Computed values

When the (100) surface of CoLaNiP2 (space group #119) (slab thickness = 5.7 Å) is calculated with PBEsol, the WF is 3.77 eV. When the (11-20) surface of La3Pd2Ag (space group R-3c) (11.5 Å film) is calculated with vdW-DF2, the WF is 3.08 eV. We ran LDA on the (010) surface of Al3CoCu2Sc2Zr (space group #38) (slab thickness = 11.3 Å) and found that its WF is 3.52 eV. When the (110) surface of In5SrY4 (space group #123) (slab thickness = 8.0 Å) is calculated with PBEsol, the WF is 3.68 eV.